First-principles data

Q: What does PET-OMat-S (machine-learned potential) give for ordered Mg$_{0.375}$Zn$_{0.625}$S$_{0.875}$Se$_{0.125}$ (space group P3m1, No. 156) (-2% biaxial strain parallel to (11$\bar{2}$0))?
A: The strain energy is 5.693 meV per atom and the average in-plane stress (tensile positive) is -2.055 GPa.

Task: estimate the DFT (PBE) result for SrPbTi$_2$O$_6$ (space group I$\bar{4}$2m, No. 121) (uniaxially strained by +2% along [001]).
Answer: strain energy 3.058 meV per atom and tension-positive uniaxial stress 3.901 GPa

Q: What does SevenNet-0 (machine-learned potential) give for BaTiO2S (space group Pm) (-0.8% uniaxial strain along [010])?
A: The strain energy is 0.312 meV per atom and the tension-positive uniaxial stress is -0.709 GPa.

Q: What does MACE-MPA-0 (machine-learned potential) give for cristobalite-like boron phosphate (uniaxially strained by -0.5% along [110])?
A: The strain energy is 0.084 meV per atom and the tension-positive uniaxial stress is -0.479 GPa.

Q: What does MACE-MPA-0 (machine-learned potential) give for RhCo$_3$Si$_4$ (space group R3, No. 146) (+0.8% biaxial strain parallel to (0001))?
A: The strain energy is 1.779 meV per atom and the average in-plane stress (tensile positive) is 3.129 GPa.

Task: estimate the rigid-ion Morse (force field) result for ordered Zr$_{0.5}$Ti$_{0.5}$O$_2$ (space group I$\bar{4}$m2, No. 119) (uniaxially strained by -3% along [001]).
Answer: strain energy 7.203 meV per atom and tension-positive uniaxial stress -6.023 GPa

Q: What does Tersoff (force field) give for zinc blende Si$_{0.5}$Ge$_{0.5}$ (+3.6% biaxial strain parallel to (110))?
A: The strain energy is 30.37 meV per atom and the average in-plane stress (tensile positive) is 5.994 GPa.

Task: estimate the DFT (PBE) result for Ag$_2$ZnPbS$_4$ (space group I$\bar{4}$2m, No. 121) (+2.4% biaxial strain parallel to (100)).
Answer: strain energy 3.653 meV per atom and average in-plane stress (tensile positive) 1.031 GPa

Q: What does SevenNet-0 (machine-learned potential) give for VMn (space group Pm-3m) (+1.8% shear strain between [001] and [110])?
A: The strain energy is -0.090 meV per atom and the shear stress is -0.157 GPa.

Q: What does MACE-MPA-0 (machine-learned potential) give for ordered Hf$_{0.5}$Ti$_{0.5}$O$_2$ (space group C2/m, No. 12) (+2.4% biaxial strain parallel to (001))?
A: The strain energy is 10.56 meV per atom and the average in-plane stress (tensile positive) is 5.269 GPa.

Task: estimate the DFT (PBEsol) result for monoclinic H$_2$CdO$_2$ (uniaxially strained by +2% along [100]).
Answer: strain energy 0.472 meV per atom and tension-positive uniaxial stress 0.837 GPa

Task: estimate the PET-OMat-S (machine-learned potential) result for HfTa2C3 (space group C2/m) (+3% uniaxial strain along [010]).
Answer: strain energy 13.50 meV per atom and tension-positive uniaxial stress 12.38 GPa